First-principles data

* PdF2 [P21/c]: r2SCAN+rVV10 shifted to the HSE06 gap index of refraction for 589 nm light polarized perpendicular to the bc-plane 2.03, refractive index at 589 nm for light polarized along b 2.07, index of refraction along c at a wavelength of 589 nm 2.39
* BaIBr [Pnma]: r2SCAN+rVV10 shifted to the HSE06 gap index of refraction along a at a wavelength of 589 nm 2.03, refractive index at 589 nm for light polarized along b 2.04, index of refraction along c at a wavelength of 589 nm 2.03
* NaCaTmBr6 [P-31c]: r2SCAN+rVV10 shifted to the HSE06 gap n⊥c (λ = 589 nm) 1.83, index of refraction along c at a wavelength of 589 nm 1.82
* SrNb6O16 [Amm2]: r2SCAN shifted to the HSE06 gap index of refraction along a at a wavelength of 589 nm 2.58, refractive index at 589 nm for light polarized along b 2.24, index of refraction along c at a wavelength of 589 nm 2.32
* BaLuCuTe2Se [Cmcm]: r2SCAN+rVV10 shifted to the HSE06 gap index of refraction along a at a wavelength of 589 nm 3.10, refractive index at 589 nm for light polarized along b 3.15, index of refraction along c at a wavelength of 589 nm 3.03
* Fr2TeCl4 [I4/mmm]: r2SCAN+rVV10 shifted to the HSE06 gap n⊥c (λ = 589 nm) 1.98, index of refraction along c at a wavelength of 589 nm 1.66
* Ba3DyInS6 [R-3c]: r2SCAN+rVV10 shifted to the HSE06 gap n⊥c (λ = 589 nm) 2.40, index of refraction along c at a wavelength of 589 nm 2.51
* KYP2O7 [Cmcm]: r2SCAN shifted to the HSE06 gap index of refraction along a at a wavelength of 589 nm 1.61, refractive index at 589 nm for light polarized along b 1.61, index of refraction along c at a wavelength of 589 nm 1.58
* MgFeTeO6 [P312]: r2SCAN+U shifted to the HSE06 gap n⊥c (λ = 589 nm) 2.53, index of refraction along c at a wavelength of 589 nm 2.24
* Tutton salt K2Zn(SeO4)2·6H2O: r2SCAN shifted to the HSE06 gap index of refraction for 589 nm light polarized perpendicular to the bc-plane 1.55, refractive index at 589 nm for light polarized along b 1.56, index of refraction along c at a wavelength of 589 nm 1.56
* Ag2Zr(SeO3)2F2 [Cmce]: r2SCAN shifted to the HSE06 gap index of refraction along a at a wavelength of 589 nm 1.98, refractive index at 589 nm for light polarized along b 1.98, index of refraction along c at a wavelength of 589 nm 1.92
* Al5P3Se3 [Pmm2]: r2SCAN shifted to the HSE06 gap index of refraction along a at a wavelength of 589 nm 2.65, refractive index at 589 nm for light polarized along b 2.68, index of refraction along c at a wavelength of 589 nm 2.68